Calculated properties

* SrBAsO5 (P3121): r2SCAN shifted to the HSE06 gap refractive index in the long-wavelength limit 1.69, optical dielectric constant 2.87, index of refraction at 589 nm 1.71, double refraction at long wavelengths 0.033, optical anisotropy Δn (589 nm) 0.034, Abbe number 65
* Ca2MgSbAs (Cmc21): r2SCAN+rVV10 shifted to the HSE06 gap refractive index in the long-wavelength limit 2.91, optical dielectric constant 8.46, index of refraction at 589 nm 3.52, double refraction at long wavelengths 0.034, optical anisotropy Δn (589 nm) 0.239, threshold energy for direct absorption of 1 per micrometer 1.80 eV
* Fr2EuBr4 (I4/mmm): r2SCAN+rVV10 shifted to the HSE06 gap refractive index in the long-wavelength limit 1.66, optical dielectric constant 2.77, index of refraction at 589 nm 1.70, double refraction at long wavelengths 0.006, optical anisotropy Δn (589 nm) 0.015, threshold energy for direct absorption of 1 per micrometer 3.02 eV
* Cu2InGaS4 (I-4): r2SCAN shifted to the HSE06 gap refractive index in the long-wavelength limit 2.62, optical dielectric constant 6.89, index of refraction at 589 nm 2.88, double refraction at long wavelengths 0.022, optical anisotropy Δn (589 nm) 0.054, threshold energy for direct absorption of 1 per micrometer 1.72 eV
* TlK₂RbBr₆ (R3, No. 146): r2SCAN+rVV10 shifted to the HSE06 gap refractive index in the long-wavelength limit 1.78, optical dielectric constant 3.18, index of refraction at 589 nm 1.87, double refraction at long wavelengths 0.000, optical anisotropy Δn (589 nm) 0.008, Abbe number 9.8
* In2GaCrCl6 (R-3): r2SCAN+U+rVV10 shifted to the HSE06 gap refractive index in the long-wavelength limit 2.20, optical dielectric constant 4.82, index of refraction at 589 nm 2.35, double refraction at long wavelengths 0.004, optical anisotropy Δn (589 nm) 0.008, threshold energy for direct absorption of 1 per micrometer 2.82 eV
* monoclinic MgGeI$_{4}$ (C2/m, #12): r2SCAN+rVV10 shifted to the HSE06 gap refractive index in the long-wavelength limit 2.43, optical dielectric constant 5.89, index of refraction at 589 nm 2.61, double refraction at long wavelengths 0.100, optical anisotropy Δn (589 nm) 0.150, Abbe number 9.6
* trigonal Ca$_{3}$ZnGe$_{5}$O$_{14}$ (P321, #150): r2SCAN shifted to the HSE06 gap refractive index in the long-wavelength limit 1.79, optical dielectric constant 3.19, index of refraction at 589 nm 1.81, double refraction at long wavelengths 0.044, optical anisotropy Δn (589 nm) 0.045, Abbe number 49
* MnGaPa2O8 (C2/m): r2SCAN shifted to the HSE06 gap refractive index in the long-wavelength limit 2.12, optical dielectric constant 4.49, index of refraction at 589 nm 2.18, double refraction at long wavelengths 0.176, optical anisotropy Δn (589 nm) 0.194, Abbe number 27
* rhombohedral AcScGa$_{2}$O$_{6}$ (actinium scandium gallium oxide) (R-3, #148): r2SCAN shifted to the HSE06 gap refractive index in the long-wavelength limit 1.87, optical dielectric constant 3.49, index of refraction at 589 nm 1.90, double refraction at long wavelengths 0.010, optical anisotropy Δn (589 nm) 0.011, Abbe number 42
* monoclinic Cs$_{2}$PbUS$_{4}$ (cesium lead uranium sulfide) (P2/m, #10): r2SCAN+rVV10 shifted to the HSE06 gap refractive index in the long-wavelength limit 2.25, optical dielectric constant 5.07, index of refraction at 589 nm 2.37, double refraction at long wavelengths 0.156, optical anisotropy Δn (589 nm) 0.227, threshold energy for direct absorption of 1 per micrometer 2.76 eV
* trigonal KAgSeCl$_{6}$ (P312, #149): r2SCAN+rVV10 shifted to the HSE06 gap refractive index in the long-wavelength limit 2.03, optical dielectric constant 4.10, index of refraction at 589 nm 2.14, double refraction at long wavelengths 0.076, optical anisotropy Δn (589 nm) 0.113, Abbe number 11
* tetragonal TbBi$_{2}$O$_{4}$Br (P4/mmm, #123): r2SCAN shifted to the HSE06 gap refractive index in the long-wavelength limit 2.27, optical dielectric constant 5.17, index of refraction at 589 nm 2.37, double refraction at long wavelengths 0.098, optical anisotropy Δn (589 nm) 0.102, threshold energy for direct absorption of 1 per micrometer 3.06 eV
* rhombohedral CmSb$_{5}$O$_{12}$ (R-3m, #166): r2SCAN shifted to the HSE06 gap refractive index in the long-wavelength limit 2.00, optical dielectric constant 4.00, index of refraction at 589 nm 2.05, double refraction at long wavelengths 0.003, optical anisotropy Δn (589 nm) 0.001, Abbe number 31
* orthorhombic Sr$_{3}$CaSb$_{2}$S (Immm, #71): r2SCAN+rVV10 shifted to the HSE06 gap refractive index in the long-wavelength limit 2.79, optical dielectric constant 7.81, index of refraction at 589 nm 3.54, double refraction at long wavelengths 0.155, optical anisotropy Δn (589 nm) 0.412, threshold energy for direct absorption of 1 per micrometer 1.75 eV
* cubic Hf-Os-Be compound HfOsBe$_{4}$ (F-43m, #216): r2SCAN shifted to the HSE06 gap refractive index in the long-wavelength limit 5.10, optical dielectric constant 26.0, index of refraction at 589 nm 4.60, threshold energy for direct absorption of 1 per micrometer 0.51 eV, computed absorption threshold measured from the band-gap energy 0.02 eV, threshold energy for direct absorption of 10 per micrometer 0.69 eV
* TlCaO2Br (P21/m): r2SCAN shifted to the HSE06 gap refractive index in the long-wavelength limit 1.92, optical dielectric constant 3.69, index of refraction at 589 nm 1.99, double refraction at long wavelengths 0.173, optical anisotropy Δn (589 nm) 0.193, Abbe number 16
* LiH2SI (Pmma): r2SCAN shifted to the HSE06 gap + SOC refractive index in the long-wavelength limit 1.90, optical dielectric constant 3.60, index of refraction at 589 nm 1.95, double refraction at long wavelengths 0.192, optical anisotropy Δn (589 nm) 0.222, Abbe number 24
* tetragonal LaPuO$_{2}$Te (I4mm, #107): r2SCAN shifted to the HSE06 gap refractive index in the long-wavelength limit 2.45, optical dielectric constant 5.98, index of refraction at 589 nm 2.65, double refraction at long wavelengths 0.142, optical anisotropy Δn (589 nm) 0.216, threshold energy for direct absorption of 1 per micrometer 2.39 eV
* triclinic NaCmBr$_{4}$ (P-1, #2): r2SCAN+rVV10 shifted to the HSE06 gap refractive index in the long-wavelength limit 1.87, optical dielectric constant 3.49, index of refraction at 589 nm 1.90, double refraction at long wavelengths 0.032, optical anisotropy Δn (589 nm) 0.035, Abbe number 34
* rhombohedral Ag$_{2}$PtF$_{6}$ (silver platinum fluoride) (R-3, #148): r2SCAN+rVV10 shifted to the HSE06 gap refractive index in the long-wavelength limit 1.79, optical dielectric constant 3.20, index of refraction at 589 nm 1.82, double refraction at long wavelengths 0.089, optical anisotropy Δn (589 nm) 0.106, Abbe number 30
* KBiCuBr6 (C2): r2SCAN+rVV10 shifted to the HSE06 gap refractive index in the long-wavelength limit 2.03, optical dielectric constant 4.11, index of refraction at 589 nm 2.16, double refraction at long wavelengths 0.147, optical anisotropy Δn (589 nm) 0.515, threshold energy for direct absorption of 1 per micrometer 2.01 eV
* hexagonal TlScSe$_{2}$ (thallium scandium selenide) (P6$_{3}$/mmc, #194): r2SCAN+rVV10 shifted to the HSE06 gap refractive index in the long-wavelength limit 2.89, optical dielectric constant 8.36, index of refraction at 589 nm 3.22, double refraction at long wavelengths 0.131, optical anisotropy Δn (589 nm) 0.156, threshold energy for direct absorption of 1 per micrometer 2.61 eV
* orthorhombic RbNp$_{2}$F$_{7}$ (rubidium neptunium fluoride) (Cmmm, #65): r2SCAN shifted to the HSE06 gap refractive index in the long-wavelength limit 1.53, optical dielectric constant 2.34, index of refraction at 589 nm 1.55, double refraction at long wavelengths 0.015, optical anisotropy Δn (589 nm) 0.026, Abbe number 27